Calculated properties

6H-CSi, substitutional B impurity at the Si site | the study of a defect (r2SCAN, against HSE06's band edges, with one trapped carrier's self-interaction removed) | dopant formation energy at mid-gap 1.52 eV
O$_{6}$Sc$_{3}$Y (space group P2$_{1}$/m, No. 11), substitutional Mg impurity at the Sc site | the study of a defect (r2SCAN, against HSE06's band edges, with one trapped carrier's self-interaction removed) | dopant formation energy at mid-gap -0.10 eV
Al$_{3}$N$_{4}$Y (space group Cm, No. 8), substitutional Be impurity at the Al site | the study of a defect (r2SCAN, against HSE06's band edges) | dopant formation energy at mid-gap 1.07 eV
BeS$_{2}$Zn (space group R3m, No. 160), substitutional Li impurity at the Be site | the study of a defect (r2SCAN, against HSE06's band edges) | dopant formation energy at mid-gap -0.74 eV
monoclinic wolframite NbO$_{4}$Sc, substitutional Mg impurity at the Sc site | the study of a defect (r2SCAN, against HSE06's band edges, with one trapped carrier's self-interaction removed) | dopant formation energy at mid-gap 0.07 eV